Calculated properties

Crystal & Symmetry & System & Functional & Remark & Result \\
\hline
orthorhombic Mo1 S8 Sn2 Ta1 & Pmm2 & - & LDA & - & density of states within about 0.4 eV of the Fermi level 0.418 states/eV per atom \\
Y3Pd4 & R-3 & at 2 GPa & LDA & - & density of states within about 0.4 eV of the Fermi level 0.494 states/eV per atom \\
tetragonal Hf2 Nb1 O8 Ti1 & P-42m & under biaxial strain of +1.5% in the (001) plane & r²SCAN+rVV10 & doubtful & density of states within about 0.4 eV of the Fermi level 0.351 states/eV per atom \\
monoclinic Ge7 Ni7 Pt1 Si1 & Cm & under biaxial strain of -1.6% in the (001) plane & PBEsol & - & density of states within about 0.4 eV of the Fermi level 0.293 states/eV per atom; energy relative to the unstrained cell 4.462 meV/atom; mean in-plane stress, positive in tension -3.448 GPa \\
trigonal Fe2 Mn1 Ni9 & P-3m1 & under biaxial strain of -3% in the (0001) plane & PBEsol & - & density of states within about 0.4 eV of the Fermi level 0.846 states/eV per atom; spin polarisation near the Fermi level -30.16 %; largest spin moment on one atom 3.064 μB; energy relative to the unstrained cell 31.18 meV/atom; mean in-plane stress, positive in tension -16.76 GPa \\
V2WMoSi8 & Cmm2 & - & PBEsol & - & density of states within about 0.4 eV of the Fermi level 0.322 states/eV per atom \\
trigonal Ag6 Co5 Cu1 & P3m1 & under biaxial strain of -3.6% in the (10-10) plane & r²SCAN & - & density of states within about 0.4 eV of the Fermi level 0.625 states/eV per atom; spin polarisation near the Fermi level -58.62 %; largest spin moment on one atom 2.042 μB \\
trigonal Al1 N2 Ti1 & P3m1 & - & r²SCAN+rVV10 & - & density of states within about 0.4 eV of the Fermi level 0.298 states/eV per atom; spin polarisation near the Fermi level -2.84 %; largest spin moment on one atom 0.458 μB \\
hexagonal Al1 C2 Ta1 Ti2 & P6$_{3}$/mmc & under biaxial strain of -3.6% in the (0001) plane & PBE & - & density of states within about 0.4 eV of the Fermi level 0.352 states/eV per atom \\
orthorhombic Bi1 O4 Re1 & Cmcm & - & LDA & - & density of states within about 0.4 eV of the Fermi level 0.234 states/eV per atom \\
tetragonal As2 Fe1 Rb1 Zr1 & I-4m2 & ferromagnetic (101) sheets with alternating magnetization & PBEsol & - & density of states within about 0.4 eV of the Fermi level 0.606 states/eV per atom; largest spin moment on one atom 2.557 μB; energy relative to the ferromagnetic start 41.52 meV per Fe atom \\
monoclinic Co8 Ge1 Si3 & Pm & - & RPBE & - & density of states within about 0.4 eV of the Fermi level 0.962 states/eV per atom; spin polarisation near the Fermi level -15.53 %; largest spin moment on one atom 0.616 μB \\
ZrTiSn2Te8 & P2/m & +1.6% biaxial strain in the (100) plane, other dimensions held & LDA & - & density of states within about 0.4 eV of the Fermi level 0.591 states/eV per atom; energy relative to the unstrained cell 3.687 meV/atom; mean in-plane stress, positive in tension 1.139 GPa \\
orthorhombic N2 Nb1 V1 & Ama2 & - & PBEsol & - & density of states within about 0.4 eV of the Fermi level 0.326 states/eV per atom; energy relative to the P-6m2 order -21.76 meV/atom \\
hexagonal Re1 S8 V3 & P-6m2 & under 1.5 GPa pressure & rev-vdW-DF2 & - & density of states within about 0.4 eV of the Fermi level 0.680 states/eV per atom; spin polarisation near the Fermi level -6.15 %; largest spin moment on one atom 0.650 μB \\
trigonal Re1 S4 V1 & P-3m1 & under biaxial strain of +1.5% in the (0001) plane, other dimensions fixed & PBE+D3(BJ) & - & density of states within about 0.4 eV of the Fermi level 0.681 states/eV per atom; spin polarisation near the Fermi level -6.38 %; largest spin moment on one atom 0.607 μB; energy relative to the unstrained cell 3.816 meV/atom; mean in-plane stress, positive in tension 2.331 GPa \\
trigonal Au4 Co2 Pd3 Sb3 & P3m1 & - & PBE & - & density of states within about 0.4 eV of the Fermi level 0.768 states/eV per atom; spin polarisation near the Fermi level -39.43 %; largest spin moment on one atom 2.045 μB \\
Ti3Ge2Si & P63/mmc & - & PBE & - & density of states within about 0.4 eV of the Fermi level 0.387 states/eV per atom \\
trigonal Al1 As3 B2 & P-3m1 & under 1.5 GPa pressure & PBE+D3(BJ) & - & density of states within about 0.4 eV of the Fermi level 0.332 states/eV per atom \\
tetragonal In1 Ru1 Sn4 & I4/mcm & - & PBEsol & - & density of states within about 0.4 eV of the Fermi level 0.522 states/eV per atom; shear modulus (Hill average) 23.50 GPa; Young's modulus (Hill average) 63.93 GPa; elastic constant C11 124.7 GPa; elastic constant C12 44.74 GPa; elastic constant C13 54.08 GPa \\
monoclinic Hf1 N6 Ti2 V3 & C2/m & uniaxial strain ε = -1% along [001] & r²SCAN & - & density of states within about 0.4 eV of the Fermi level 0.548 states/eV per atom; energy relative to the unstrained cell 1.691 meV/atom; uniaxial stress, positive in tension -5.442 GPa \\
hexagonal S3 W1 & P6/mmm & - & PBEsol & - & density of states within about 0.4 eV of the Fermi level 0.540 states/eV per atom \\
monoclinic C8 Hf1 Ti5 W2 & C2/m & +3.38% [010]/[001] shear strain & PBE & - & density of states within about 0.4 eV of the Fermi level 0.279 states/eV per atom; energy relative to the unstrained cell 7.694 meV/atom; shear stress 6.905 GPa \\
Pt2NiCu9 & P4/mmm & - & LDA & doubtful & density of states within about 0.4 eV of the Fermi level 0.456 states/eV per atom \\
orthorhombic Mo2 Te8 Ti1 W1 & Pmm2 & under biaxial strain of -1.5% in the (010) plane & rev-vdW-DF2 & - & density of states within about 0.4 eV of the Fermi level 0.446 states/eV per atom; energy relative to the unstrained cell 4.854 meV/atom; mean in-plane stress, positive in tension -1.966 GPa \\
bcc Si & Im-3m & - & optB88-vdW & - & density of states within about 0.4 eV of the Fermi level 0.488 states/eV per atom; energy relative to the Pm-3m structure 258.0 meV/atom \\
orthorhombic N2 Ta1 Ti1 & Amm2 & - & vdW-DF-cx & - & density of states within about 0.4 eV of the Fermi level 0.530 states/eV per atom; largest spin moment on one atom 0.154 μB \\
orthorhombic Co1 Ge1 Ni1 Si1 & Pmm2 & - & PBEsol & - & density of states within about 0.4 eV of the Fermi level 0.443 states/eV per atom; spin polarisation near the Fermi level -26.66 %; largest spin moment on one atom 0.498 μB \\
HfZrTi2Ir4Si4 & Pm & +4.5% shear strain between [100] and [010] & r²SCAN+SOC & - & density of states within about 0.4 eV of the Fermi level 0.563 states/eV per atom \\
SnPt2Sb2Te6 & R3m & -3% biaxial strain in the (0001) plane & rev-vdW-DF2 & - & density of states within about 0.4 eV of the Fermi level 0.490 states/eV per atom; energy relative to the unstrained cell 7.408 meV/atom; mean in-plane stress, positive in tension -1.673 GPa \\
hexagonal Al1 Hf4 N3 & P6$_{3}$/mmc & - & PBE & - & density of states within about 0.4 eV of the Fermi level 0.221 states/eV per atom \\
AlBN2 & P3m1 & - & r²SCAN+rVV10 & doubtful & density of states within about 0.4 eV of the Fermi level 0.086 states/eV per atom \\